First-principles data

Q: What does DFT-r2SCAN give for SrAgIn6 (space group P4/mmm)?
A: The permittivity at 633 nm (ε1) is -6.7 and the permittivity at 633 nm (ε2) is 24.